With HSE06 on r²SCAN geometries, we obtain for a Zn atom (bonded to 4 O; 2.98 Å from the defect) at an O vacancy (charge 0; the missing O was bonded to 1 In, 1 Ga and 1 Zn; nearest metals In at 1.6 Å, Ga at 1.7 Å, Zn at 2.2 Å, Zn at 3.0 Å and Ga at 3.6 Å) in amorphous form of InGaZnO4 (remark: such values missed their lab check; a learned potential made the glass) a quadrupole coupling C_Q of ⁶⁷Zn of 17.1 MHz.